DFT results

When silicon monotelluride (Cmc21) (optimized starting from the Cmc2_1 phase) is calculated with BEEF-vdW, the shear modulus (Hill average) is 12.83 GPa, the Young's modulus (Hill average) is 31.01 GPa and the Poisson's ratio (Hill average) is 0.208.
When Nb4ZnAlC2 (P-6m2) is calculated with PET-OMat-S (machine-learned potential), the shear modulus (Hill average) is 85.31 GPa, the Young's modulus (Hill average) is 215.3 GPa, the elastic constant C11 is 268.4 GPa, the elastic constant C12 is 84.44 GPa, the elastic constant C13 is 107.7 GPa and the elastic constant C33 is 222.6 GPa.
When Bi1 Cs1 S2 (R3m) (cell parameters taken from RbBiS2) is calculated with DFT-r2SCAN, the shear modulus (Hill average) is 24.15 GPa, the Young's modulus (Hill average) is 62.99 GPa, the elastic constant C11 is 77.48 GPa, the elastic constant C12 is 37.48 GPa and the elastic constant C13 is 40.39 GPa.
When wurtzite mercury telluride (P63mc) is calculated with DFT-r2SCAN, the shear modulus (Hill average) is 13.32 GPa, the Young's modulus (Hill average) is 35.94 GPa, the elastic constant C11 is 58.37 GPa, the elastic constant C12 is 33.71 GPa, the elastic constant C13 is 25.27 GPa and the elastic constant C33 is 70.83 GPa. Measurements on HgTe (F-43m) find a shear modulus of 14.6 GPa (290 K, Hill average from single-crystal stiffnesses) and a Young's modulus of 39.4 GPa (290 K, Hill average from single-crystal stiffnesses).